We ran r2SCAN on Al3YN4 (R3m, #160) and found that its mass density is 3.864 g/cm³, its mean nearest-neighbor separation is 1.928 Å, its lattice parameter along the a axis is 3.218 Å, its c-axis length is 32.48 Å and its mean Y-site bond distance (CN = 4) is 2.179 Å.
We ran HISS on PdZrSi (Pnma, #62) (at 6 GPa) and found that its volume is 15.7 Å^3/atom.
We ran WC on Ti4Si3Ge (P2/m) (+1.5% uniaxial strain along [100]) and found that its volume is 14.8 Å^3/atom.
When Al3CuSc2 (P3m1, #156) is calculated with HSE06, the elastic stiffness constant C33 is 105.6 GPa, the elastic stiffness constant C44 is 76.17 GPa, the Hill-averaged Poisson ratio is 0.208, the longitudinal wave speed cL in a polycrystal is 6.769 km/s, the transverse sound velocity vt of the polycrystalline aggregate is 4.109 km/s and the θD^el is 515.6 K.
When HfAu2Rb2Te4 (C2/m, #12) is calculated with PBEsol, the formation energy per atom is -0.64 eV per atom.
We ran r2SCAN on Rb2AsGeH (P2_1/m, #11) and found that its K0 is 22 GPa.
When Cr8Re (I4/mmm, #139) is calculated with PET-OMat-S (machine-learned potential), the K0 is 221 GPa.
When Pt2PN3 (P2_1, #4) is calculated with r2SCAN, the volume is 11.0 Å^3/atom.
We ran PBEsol+D3 on BiNa2Cs (Fm-3m, #225) (on the lattice of CsNa2Sb) and found that its elastic stiffness constant C44 is 11.43 GPa, its Hill-averaged Poisson ratio is 0.243, its longitudinal wave speed cL in a polycrystal is 2.756 km/s, its transverse sound velocity vt of the polycrystalline aggregate is 1.605 km/s and its θD^el is 168.7 K.
We ran HSE06 on USb2 (Pnma) (remark: doubtful: differences from other cells or methods may come from unequal k-meshes, smearings or other settings) and found that its spin polarization P close to the Fermi level is 48.81 %.
We ran PBEsol on Ni8Co4Fe (C2/m, #12) (at 4 GPa) and found that its magnetization M is 1.09 μB per atom.
We ran PBEsol on Ni2Co3Mn (Amm2, #38) and found that its magnetization M is 0.68 μB per atom.
We ran r2SCAN on W2As3 (C2/m, #12) and found that its DOS near EF (about ±0.2 eV) is 0.326 states/eV per atom.
When BaIrGeO6 (P312) (-1% biaxial strain in the (0001) plane) is calculated with N12, the volume is 14.3 Å^3/atom.
When GaAl5As4Sb2 (P3m1) (+1.8% shear strain between [0001] and [1-100]) is calculated with HSEsol, the calculated band-gap energy is 0.54 eV.
We ran MACE-MPA-0 (machine-learned potential) on PtSiS (Pca2_1, #29) and found that its formation energy per atom is -0.66 eV per atom.